Compound; Case; Method; Remark; Result
a-SiO2 (4.1 OH/nm²); trimethylindium adsorbed, A = 1.45 nm² per cell; rev-vdW-DF2//r²SCAN+rVV10; "not checked against measurements; one patch of a glass that a learned potential made; the slab has a lower form"; adsorption energy for molecular (undissociated) adsorption, negative if favourable -0.62 eV
aqueous equilibrium C2H10N2²⁺ ⇌ C2H9N2⁺ + H⁺; ligand, in any protonation state: ethylenediamine; PBE0-D3(BJ)/SMD//B3LYP-D4 with 12 explicit outer waters; "the method's mean absolute error on like measurements is 1.6 log units; a structure keeps a stray imaginary mode"; pKa value at 25 °C 6.2